First-principles data

With r2SCAN molecular dynamics, we obtain for the recoil ejection of Cl from the surface of β-Si3N4(0001) with 6.0 NH2 and 6.0 NH per nm², then modified (NH2 replaced by Cl: 0.7 per nm²) (Cl coordinated to 1 Si of the surface and sitting 0.48 Å below the top atom, one run after a 6.45 eV kick straight out along the normal, lateral cell area 1.50 nm², 0 K) (remark: the fragment may still share charge with the slab where its flight was stopped) a kinetic energy of the Cl along the normal (at 8.8 fs) of 5.70 eV, a kinetic energy of the Cl along the normal (at 19.3 fs) of 4.56 eV, a kinetic energy of the Cl along the normal (at 29.8 fs) of 3.77 eV, a kinetic energy of the Cl along the normal (at 40.3 fs) of 3.25 eV and a kinetic energy of the Cl along the normal (at 52.3 fs) of 2.87 eV.

With r2SCAN molecular dynamics, we obtain for the recoil ejection of Cl from the surface of Cl/Cu(111) at a coverage of 4.6 atoms/nm² (single trajectory, topmost Cl bonded to 3 Cu atoms of the slab and given 3.74 eV of kinetic energy along the outward normal, 0.66 nm² supercell, T = 0 K) a kinetic energy of the Cl along the normal (at 13.36 fs) of 3.05 eV, a kinetic energy of the Cl along the normal (at 25.07 fs) of 2.25 eV, a kinetic energy of the Cl along the normal (at 42.01 fs) of 1.43 eV, a kinetic energy of the Cl along the normal (at 63.47 fs) of 0.88 eV and a kinetic energy of the Cl along the normal (at 85.17 fs) of 0.67 eV.